Computed values

1. Sr3GaP3 (Cmce), T/K = 600: r2SCAN+rVV10 phonon frequency at 50% of cumulative κ_lat (grain size 100 nm) 45 cm⁻¹, phonon frequency at 90% of cumulative κ_lat (grain size 100 nm) 100 cm⁻¹
2. BaPdWO6 (P312), at 300 K: r²SCAN median MFP of heat-carrying phonons 17 nm, thermal-conductivity-weighted median phonon group velocity 2.3 km/s, median lifetime of heat-carrying phonons 7.7 ps
3. Mg2HgSe3 (Cc), n-type carriers: r2SCAN + spin-orbit coupling thermoelectric power (TEP) at room temperature with doping of 1e+18 per cubic centimetre -280 μV/K, thermoelectric power (TEP) at room temperature with doping of 1e+19 per cubic centimetre -112 μV/K, thermoelectric power (TEP) at room temperature with doping of 1e+20 per cubic centimetre -30 μV/K
4. chalcopyrite BeSnAs2, p-type conduction: r2SCAN + spin-orbit coupling (remark: The undoped crystal's own electrons and holes change the coefficient by 10 μV/K or more up to 10¹⁸ per cm³ at 900 K, and the second set's often at heavier doping and lower temperature too. Those values hang on the gap, and on giving electrons and holes the same relaxation time. r2SCAN usually makes a gap too narrow. HSE06 gives these bands a gap of 1.22 eV) highest power factor normalised by the relaxation time at room temperature with a Seebeck coefficient of magnitude no less than 100 microvolts per K 6.3 ×10¹⁰ W/(m K² s), highest power factor normalised by the relaxation time at 600 K with a Seebeck coefficient of magnitude no less than 100 microvolts per K 24 ×10¹⁰ W/(m K² s), highest power factor normalised by the relaxation time at 900 K with a Seebeck coefficient of magnitude no less than 100 microvolts per K 56 ×10¹⁰ W/(m K² s)